Task: estimate the MS2 result for tetragonal Y3ZrIr2Rh2 (space group P4mm) ((2,2) superlattice).
Answer: DOS near EF (about ±0.4 eV) 0.527 states/eV per atom